| compound | space group | case | method | remark | surface energy [J/m2] |
|---|---|---|---|---|---|
| ZnGa4SnSi3O15 | P21/m | (001) surface | DFT (r2SCAN) | may be polar | 2.45 |
| B2 YZn (1 0 0) | - | - | DFT (r2SCAN) | - | 1.40 |
| Nb2Mo4C5 | C2/m | (131) surface | DFT (r2SCAN) | - | 1.56 |
| Bi14WO24 | P1 | (-111) surface | DFT (r2SCAN) | - | 0.25 |
| Sm2O2(CO3) | Pbcn | (100) surface | DFT (r2SCAN) | - | 0.48 |
| PtIn (1 1 -2) | #12 | - | DFT (r2SCAN) | - | 1.17 |
| SrLaAlTiO6 (1 0 2) | #99 | - | DFT (r2SCAN) | - | 1.51 |
| B2CN2 (0001) | #156 | - | DFT (r2SCAN) | - | 3.28 |
| Sr2Al7Ge (0 0 1) | #123 | another cut | DFT (r2SCAN) | - | 0.71 |
| Mg3Mo2O9 (1 0 0) | #62 | - | DFT (r2SCAN) | perhaps lowered by a distortion | 0.68 |
| Gd3NTe3 (0 1 0) | #14 | - | r2SCAN+rVV10 | - | 0.77 |
| Sr4As2O (0 0 1) | #139 | - | DFT (r2SCAN) | - | 0.56 |